Simulation summary

Pt5Pd3 (space group P2/m), indium dopant on a palladium site (next to 6 Pd and 6 Pt), 16.7% In
functional: rev-vdW-DF2
remark: doubtful
density of states within about 0.4 eV of the Fermi level: 1.214 states/eV per atom

Na2ZnGeO4 (space group C2/m), copper dopant on a zinc site, 1 in 4
functional: BLYP
remark: doubtful: it includes the strain energy of another functional's geometry
substitution energy: 2.14 eV

NbSSe (space group R3m)
functional: DFT-LDA
remark: doubtful
density of states within about 0.4 eV of the Fermi level: 0.687 states/eV per atom

RbKSn2O3 (space group R-3m)
functional: GGA-PBEsol
hole mass (harmonic mean over directions): 0.184 m_e
shear modulus (Hill average): 19.94 GPa
Young's modulus (Hill average): 49.18 GPa
elastic constant C11: 85.34 GPa
elastic constant C12: 22.32 GPa
elastic constant C13: 5.35 GPa